DFT results

NbTaC (P3m1)
functional: PBE
D(E) averaged from about 0.4 eV below to about 0.4 eV above E_F: 0.381 states/eV per atom

Mo2WTaS8 (P-6m2), neutral missing S atom (site 2 of 4), 36-atom supercell
functional: r2SCAN
D(E) averaged from about 0.4 eV below to about 0.4 eV above E_F: 0.203 states/eV per atom

SnSi3CGe3 (Pmm2), In at the Sn position, on 1 of 4 sublattice sites
functional: LDA
D(E) averaged from about 0.4 eV below to about 0.4 eV above E_F: 0.148 states/eV per atom

SnInAg9Sb (P4mm), neutral missing Ag atom (next to 8 Ag and 4 Sb), 24-atom supercell
functional: LDA
D(E) averaged from about 0.4 eV below to about 0.4 eV above E_F: 0.362 states/eV per atom

WVN2 (P-6m2), O at the N position, 12.5% O-doped
functional: PBE
D(E) averaged from about 0.4 eV below to about 0.4 eV above E_F: 0.545 states/eV per atom

Ta (Im-3m), neutral H interstitial, 32-atom cell
functional: LDA
D(E) averaged from about 0.4 eV below to about 0.4 eV above E_F: 1.245 states/eV per atom

L10 NiCu
functional: WC
remark: doubtful
D(E) averaged from about 0.4 eV below to about 0.4 eV above E_F: 1.179 states/eV per atom
Drude plasma energy ħω_p averaged over directions: 5.648 eV
basal-plane Drude plasma energy ħω_p: 5.902 eV
ω_p ∥ c: 5.103 eV
product of resistivity and electron mean free path, averaged over directions: 6.766 10⁻¹⁶ Ω m²
basal-plane ρλ: 5.997 10⁻¹⁶ Ω m²

Si2CGe (P3m1)
functional: r²SCAN+SOC
D(E) averaged from about 0.4 eV below to about 0.4 eV above E_F: 0.159 states/eV per atom

Au2Ag (Immm), Ga at the Au position, 10% Ga-doped
functional: PBEsol
D(E) averaged from about 0.4 eV below to about 0.4 eV above E_F: 0.274 states/eV per atom

Ni2PdTiSi4 (Pm), Al at the Si position (site 3 of 4), 6.25% Al-doped
functional: LAK
D(E) averaged from about 0.4 eV below to about 0.4 eV above E_F: 0.507 states/eV per atom

α-Ti3C2Si
functional: PBE
D(E) averaged from about 0.4 eV below to about 0.4 eV above E_F: 0.309 states/eV per atom

Si5C2Ge3 (Cm), P at the C position (site 1 of 2), on 1 of 6 sublattice sites
functional: PBEsol
D(E) averaged from about 0.4 eV below to about 0.4 eV above E_F: 0.186 states/eV per atom

Hf3Se4Te2 (P-3m1)
functional: PBE+D3(BJ)
D(E) averaged from about 0.4 eV below to about 0.4 eV above E_F: 0.200 states/eV per atom

rock-salt ZrN (Fm-3m), neutral Zr vacancy, 32-atom cell
functional: rVV10
D(E) averaged from about 0.4 eV below to about 0.4 eV above E_F: 0.327 states/eV per atom

FeCuIr4Se8 (F-43m), neutral Fe-on-Ir antisite, 28-atom cell
functional: r2SCAN
remark: not the ground state
D(E) averaged from about 0.4 eV below to about 0.4 eV above E_F: 0.419 states/eV per atom
spin polarization near the Fermi level: -7.31 %
net spin magnetic moment per cell: 10.83 μ_B
max. atomic spin moment m_s: 3.352 μ_B

GaB6As (C2)
functional: PBEsol+D3(BJ)
D(E) averaged from about 0.4 eV below to about 0.4 eV above E_F: 0.134 states/eV per atom

SbTaS2Se2 (P-6m2), neutral Sb-on-Se antisite, 24-atom supercell
functional: LDA
D(E) averaged from about 0.4 eV below to about 0.4 eV above E_F: 0.325 states/eV per atom

Hg5STe4 (R3m)
functional: TPSS
D(E) averaged from about 0.4 eV below to about 0.4 eV above E_F: 0.065 states/eV per atom

AuBe5-type Cu5Zr, neutral missing Zr atom, 24-atom supercell
functional: PBEsol
D(E) averaged from about 0.4 eV below to about 0.4 eV above E_F: 0.467 states/eV per atom

Ni3In2S2 (R-3m), neutral Ni-on-In antisite (6-fold site), 28-atom cell
functional: r2SCAN
D(E) averaged from about 0.4 eV below to about 0.4 eV above E_F: 0.487 states/eV per atom
spin polarization near the Fermi level: -9.43 %
net spin magnetic moment per cell: 0.886 μ_B
max. atomic spin moment m_s: 1.271 μ_B

GaInAsSb (R3m)
functional: WC
D(E) averaged from about 0.4 eV below to about 0.4 eV above E_F: 0.103 states/eV per atom

RuSrO3 (Imma), Cl at the O position (4-fold site), 16.7% Cl-doped
functional: PBEsol
D(E) averaged from about 0.4 eV below to about 0.4 eV above E_F: 0.564 states/eV per atom
spin polarization near the Fermi level: -27.00 %
net spin magnetic moment per cell: 2.534 μ_B
max. atomic spin moment m_s: 0.923 μ_B

NbTaN2 (P-6m2), neutral N self-interstitial, 32-atom supercell
functional: LAK
D(E) averaged from about 0.4 eV below to about 0.4 eV above E_F: 0.120 states/eV per atom

Pt15Ni (Im-3m)
functional: TPSS
D(E) averaged from about 0.4 eV below to about 0.4 eV above E_F: 1.616 states/eV per atom

BiPd4Ba2As3 (I4mm), Cu at the Pd position, 12.5% Cu-doped
functional: PBEsol
D(E) averaged from about 0.4 eV below to about 0.4 eV above E_F: 0.427 states/eV per atom

BaCu2As2 (I4/mmm)
functional: LDA
D(E) averaged from about 0.4 eV below to about 0.4 eV above E_F: 0.439 states/eV per atom

NaLiMn2S4 (Pmm2), As substituting for S (site 1 of 4), 25% As
functional: PBEsol
remark: not the ground state
D(E) averaged from about 0.4 eV below to about 0.4 eV above E_F: 0.325 states/eV per atom
spin polarization near the Fermi level: -14.07 %
net spin magnetic moment per cell: 6.461 μ_B
max. atomic spin moment m_s: 3.235 μ_B

Ga2AlBSb4 (R3m), neutral Sb interstitial, 32-atom cell
functional: PBEsol
D(E) averaged from about 0.4 eV below to about 0.4 eV above E_F: 0.145 states/eV per atom

CuO (P42/mmc)
functional: LDA
remark: doubtful: the average over energy may be far from the value at the Fermi level itself, and can even change the other way
D(E) averaged from about 0.4 eV below to about 0.4 eV above E_F: 0.574 states/eV per atom

WC-type NbN (P-6m2), neutral H interstitial, biaxially strained by -0.8% in the (0001) plane, cell of 36 atoms
functional: vdW-DF-C09
D(E) averaged from about 0.4 eV below to about 0.4 eV above E_F: 0.094 states/eV per atom

CdLi2SiGe2 (R3m), neutral Ge-on-Si antisite, 24-atom supercell
functional: RPBE
D(E) averaged from about 0.4 eV below to about 0.4 eV above E_F: 0.222 states/eV per atom

NbTiCN (P-6m2)
functional: AM05
D(E) averaged from about 0.4 eV below to about 0.4 eV above E_F: 0.487 states/eV per atom